{"compound": "TiN(001)/monoclinic HfO2(010)/TiN(001) capacitor with excess oxygen (7.5 atoms/nm²)", "system": "O atom (bonded to 3 Hf at 2.07 to 2.23 Å and 1 La at 2.30 Å; bonded to the added La; 4.8 Å into the monoclinic HfO2(010) from the electrode's outer plane) at La on Hf's site (3.0 Å into the monoclinic HfO2(010) from the electrode's outer plane) in a stack", "method": "r2SCAN ΔSCF", "remark": "atoms' shifts narrowly missed their lab check; one small model of the interface; includes a wider rearrangement of the stack", "core-level O 1s binding-energy shift (relative to the same atom without the defect) [eV]": -0.91}
{"compound": "hydroxylated hexagonal La2O3(0001), with 10.0 OH per nm²", "system": "O atom (in CH3O3S; bonded to S; accepting an H bond from O) of the adsorbed product of the step OH* + MeSO3H → O3SMe* + H2O, coverage 0.83 per nm²", "method": "PBEsol ΔSCF on r2SCAN+rVV10 geometries", "remark": "its lab check passed, but had no case like this; one of several forms of this termination; the surface is metastable, as it has a lower form; the substrate's O line converged slowly; the product may have lower forms; a little less sure, as it converged slowly", "core-level O 1s binding-energy shift (relative to the substrate's own line) [eV]": 3.77}
{"compound": "Si(100)-(2×1) with two H atoms per dimer, one at each end", "system": "O atom (in COS; bonded to C) of reacted COS (inserted into a surface Si-Si bond), coverage 0.85 per nm²", "method": "r2SCAN ΔSCF on r2SCAN+rVV10 geometries", "remark": "not checked against measurements; other products may be lower; less sure, as electrons probably drifted into a level that the hole pulls down", "core-level O 1s binding-energy shift (relative to O bonded to C in gaseous COS) [eV]": -4.69, "final-state (screening) part of the O 1s shift (relative to O bonded to C in gaseous COS) [eV]": -2.80}
{"compound": "amorphous indium-gallium oxide (3:1 In:Ga)", "system": "O atom (neighbours Ga at 1.83 Å (which has 4 O), Ga at 1.87 Å (4 O), In at 2.27 Å (6 O); 2.13 Å from the defect) at an O vacancy (charge +2; the missing O was bonded to 1 In and 2 Ga; nearest metals Ga at 2.0 Å, Ga at 2.1 Å, In at 2.2 Å, Ga at 3.2 Å and In at 3.2 Å)", "method": "LAK ΔSCF on r2SCAN geometries", "remark": "not checked against measurements; a learned potential made the glass; without the cell's charged background, about 0.2 eV higher per unit of positive charge", "core-level O 1s binding-energy shift (relative to its element's mean in the defect-free film) [eV]": 0.97}
{"compound": "Al2O3/As-terminated GaAs(001)", "system": "O atom (bonded to 2 Al at 1.66 to 1.67 Å with an angle of 167°; 4.7 Å into the amorphous Al2O3 from the interface) in a stack", "method": "HSE06 ΔSCF", "remark": "atoms' shifts narrowly missed their lab check; one small model of the interface", "core-level O 1s binding-energy shift (relative to the mean line inside the amorphous Al2O3) [eV]": -1.08}
{"compound": "c-In2O3", "system": "Si–F defect pair (Si_In–F_O), charge +2, on the In site with 6 O at 2.13 to 2.23 Å, atom: O with 1 Si at 1.69 Å and 2 In at 2.32 to 2.49 Å, 1.7 Å from the defect", "method": "PBEsol ΔSCF on r2SCAN geometries", "remark": "such values missed their lab check", "core-level O 1s binding-energy shift (relative to the perfect crystal) [eV]": 1.13}
{"compound": "bare TiN(100)", "system": "O atom (bonded to H and C, and to Ti of the surface) of intact adsorbed CF3COOH, coverage 0.86 per nm²", "method": "r2SCAN ΔSCF on r2SCAN+rVV10 geometries", "remark": "not checked against measurements; at best metastable, as a reacted form is lower", "core-level O 1s binding-energy shift (relative to O bonded to H and C in gaseous CF3COOH, after adding the adsorbate-free surface's work function) [eV]": -4.90, "initial-state part of the O 1s shift (relative to O bonded to H and C in gaseous CF3COOH, after adding the adsorbate-free surface's work function) [eV]": -1.82, "final-state (screening) part of the O 1s shift (relative to O bonded to H and C in gaseous CF3COOH, after adding the adsorbate-free surface's work function) [eV]": -3.08}
{"compound": "alpha-quartz O2Si", "system": "Sn–F defect pair (Sn_Si–F_O), charge +1, atom: O with 1 Si at 1.63 Å and 1 Sn at 1.91 Å, 1.8 Å from the defect", "method": "HSE06 ΔSCF on r2SCAN geometries", "remark": "such values missed their lab check", "core-level O 1s binding-energy shift (relative to the perfect crystal) [eV]": 0.60}
{"compound": "Al2O3 on Ge(001)", "system": "O atom (bonded to 1 Ge at 1.85 Å and 2 Al at 1.89 to 1.90 Å; 1.3 Å into the amorphous Al2O3 from the interface) in a stack", "method": "HSE06 ΔSCF", "remark": "atoms' shifts narrowly missed their lab check; one small model of the interface", "core-level O 1s binding-energy shift (relative to the mean line inside the amorphous Al2O3) [eV]": -0.29}
{"compound": "monoclinic O2Zr", "system": "Ba-for-Zr substitution (Ba_Zr), charge -2, atom: O with 2 Zr at 1.94 to 2.07 Å and 1 Ba at 2.42 Å, 2.4 Å from the defect", "method": "r2SCAN ΔSCF", "remark": "such values missed their lab check; HSE06 may give another structure", "core-level O 1s binding-energy shift (relative to the same site in the perfect crystal) [eV]": -0.90, "core-level O 1s binding-energy shift (relative to the mean over O's sites in the perfect crystal) [eV]": -1.12, "initial-state part of the O 1s shift (relative to the same site in the perfect crystal) [eV]": -0.89, "final-state (screening) part of the O 1s shift (relative to the same site in the perfect crystal) [eV]": -0.01}
{"compound": "amorphous InGaZnO_x (In/Ga/Zn molar ratio 2/1/1)", "system": "O atom (of a hydroxyl; neighbours Ga at 2.02 Å (which has 3 O), In at 2.19 Å (5 O), In at 2.29 Å (7 O); H at 1.043 Å; 1.04 Å from the defect) at interstitial H (charge -1; as a hydroxyl; nearest metals Ga at 2.4 Å, In at 2.7 Å, In at 2.7 Å, In at 2.8 Å and In at 2.8 Å)", "method": "HSE06 ΔSCF on r2SCAN geometries", "remark": "a learned potential made the glass; metals trap two of the electrons, and in HSE06 such forms are almost never as stable as charge +1; without the cell's charged background, about 0.2 eV higher per unit of positive charge", "core-level O 1s binding-energy shift (relative to its element's mean in the defect-free film) [eV]": 0.56}
{"compound": "amorphous InGaZn4O7 capped with amorphous Al2O3", "system": "O atom (bonded to 3 Al at 1.76 to 1.84 Å; 2.2 Å from the defect's centre; 3.6 Å into the amorphous Al2O3 from the interface) at an O vacancy (charge 0; 5.1 Å into the amorphous Al2O3 from the interface) in a stack", "method": "PBEsol ΔSCF on HSE06 geometries", "remark": "atoms' shifts narrowly missed their lab check; one small model of the interface; includes this model's interface dipole", "core-level O 1s binding-energy shift (relative to the mean line inside the amorphous InGaZn4O7 without the defect) [eV]": 0.72, "initial-state part of the O 1s shift (relative to the mean line inside the amorphous InGaZn4O7 without the defect) [eV]": -0.32, "final-state (screening) part of the O 1s shift (relative to the mean line inside the amorphous InGaZn4O7 without the defect) [eV]": 1.04}